Calculated properties

When interstitial H in amorphous In-Ga-Zn oxide (In:Ga:Zn = 4:2:3) (charge +1, as a hydroxyl whose O is bonded to Zn at 1.94 Å, In at 2.11 Å, with the next O 1.51 Å from H) is calculated with r²SCAN (remark: a learned potential made the glass; this method's wavenumbers just missed their lab check), the harmonic wavenumber of the O–H stretching mode is 2680 cm⁻¹, the O–H bond length is 1.017 Å and the Bader net charge on hydrogen is 0.62 e.

We ran HSE06 on r2SCAN+rVV10 geometries on Pca2_1 Hf₀.₅Zr₀.₅O₂:(Gd,Sc) with 3.12% Gd and 3.12% Sc on the cation sublattice and 1.56% charge-compensating V_O on the O sublattice (zero stress, one Hf₁₅Zr₁₅GdScO₆₃ SQS supercell, best unconstrained minimum-energy path found for switching 32 f.u.) (remark: not checked against measurements) and found that its ferroelectric switching barrier is 36.0 meV per formula unit.

We ran PBEsol at r2SCAN's lattice on the (Si_Ga–Si_Ga) defect complex in monoclinic GaInO₄Zn in P2/m (Ga and Zn ordered in rows, charge +2, Ci but nearly C2h symmetry, local vibrational mode: the 3rd highest of 8) (remark: its lab check passed, but had no case like this) and found that its harmonic vibrational frequency is 833 cm⁻¹.

When interstitial Cu in rhombohedral LaAlO3 in R-3c (in the lowest form on its migration path) is calculated with r²SCAN (remark: rough, as the host's stress is far from linear; a rival form or path lies close; not checked against measurements), the V_rel (q = +1, E_F = VBM) is 14.8 Å3 and the relaxation volume of the defect with charge +1, electron chemical potential at the CBM is 13.9 Å3.

We ran r2SCAN-D4//PBE0-D3(BJ) on the gas-phase reaction SiH2(NEt2)2 → SiH(NEt2) + HNEt2 (remark: not checked against measurements) and found that its heat of reaction at 298 K (ΔH, negative if exothermic) is 212.5 kJ mol⁻¹.

When an isolated Ni⁰–Cs⁰ atom pair (lowest-energy electronic solution found, classical scattering integral over the repulsive part of the pair potential, energy as E_CM) is calculated with scalar-relativistic MP2 (remark: not checked against measurements; less sure, as one determinant describes the pair poorly; far from CCSD(T), as second order isn't enough), the transport cross-section σ_tr at E = 100 eV is 4.28 Å², the transport cross-section σ_tr at E = 300 eV is 2.78 Å², the transport cross-section σ_tr at E = 1000 eV is 1.57 Å² and the transport cross-section σ_tr at E = 3000 eV is 0.830 Å².

We ran r2SCAN+rVV10 on SiH₃Cl adsorbed on the clean RuAl(110) surface (molecularly adsorbed at 1.00 per nm²) (remark: this method missed its lab check; at best metastable, as a reacted form is lower in r2SCAN+rVV10) and found that its ΔE_ads (negative means binding) is -0.61 eV.

When V_O defect in amorphous In-Zn oxide, In/Zn = 1/5 (averaged across sites, E_F at the CBM, relative to half the O₂ energy) is calculated with DD-PBE0 (remark: a learned potential made the glass; not checked against measurements), the energy of formation for charge state +2 is 3.37 eV.